r2SCAN+D3(BJ) run on monoclinic Sn2S3Se in Cm, freestanding sheet, 2 layers thick (remark: doubtful) finished: electron affinity (EA) = 5.40 eV